Simulation summary

With r²SCAN, we obtain for Mn2 Rh1 (Pnma, orthorhombic) an E_f of -0.39 eV atom⁻¹.

Calculations on Bi1 O8 Sc1 V2 (I-4m2, tetragonal) with HSE06 yield a calculated electronic band gap of 3.40 eV.

Calculations on SrAg3In2 (P6/mmm) with r²SCAN yield a total magnetic moment per atom of 0.00 μ_B/atom.

With r²SCAN, we obtain for Al1 Fe2 Te4 (Fd-3m, cubic) a volumetric mass density of 5.78 g/cm^3, an energy above the lowest-energy combination of other phases of 121 meV atom⁻¹, an energy of cohesion of 3.30 eV atom⁻¹ and a DOS at EF of 0.26 per eV per atom.

With PBEsol+DMFT at 600 K with U = 7 eV and a fixed double counting, paramagnetic, we obtain for Co5 H1 Pt4 (I-4m2, tetragonal) (u: 7.0, double counting: fixed, kelvin: 600) a PM-state E_gap (DMFT) of 0.0 eV, a DMFT mass renormalization of 2.8, a Sommerfeld parameter γ per f.u. in dynamical mean-field theory (DMFT) of 187.0 mJ/(mol K²), a maximum persistent local magnetic moment along one axis in the paramagnetic state (DMFT) of 1.4 μB and a maximum root-mean-square z component of the instantaneous local moment in DMFT of 1.84 μB.

With HSE06, we obtain for Li2 O7 V3 (P1, triclinic) a maximum atomic magnetic moment μ_max of 0.75 μB, a spontaneous magnetization of 0.00 T and an energy of the lowest non-ferromagnetic order relative to the ferromagnetic state of -3 meV per magnetic atom.

With r2SCAN+U+rVV10, we obtain for Ag8 Cl24 Li1 Ti4 (C2/m, monoclinic) (remark: the magnetic order is undecided) a total magnetic moment per atom of 0.03 μ_B/atom.

With r²SCAN, we obtain for NaMnTe2 (I212121) an E_f of -0.62 eV atom⁻¹.